cobalt metal (space group Fm-3m, cubic), zirconium substitutional (ZrCo), 1 out of 27 by WC => density of states within about 0.4 eV of the Fermi energy 1.198 states/eV per atom, spin polarization P close to the Fermi level -54.20 %, max. atomic spin moment m_s 1.600 μB
ScMn2Al5 (space group I4/mmm), (100) surface, 9.8 Å film by PBEsol => density of states within about 0.2 eV of the Fermi energy 0.630 states/eV per atom, spin polarization P close to the Fermi level -10.29 %, max. atomic spin moment m_s 3.089 μB
(010)-oriented gallium sesquioxide surface (space group Pbcn, orthorhombic), film 10.0 angstroms in thickness by HSE06 => VBM depth below vacuum 7.7 eV
pyrite-type palladium dinitride by PET-MAD-S 1.6 (machine-learned potential) => volume 10 Å3/atom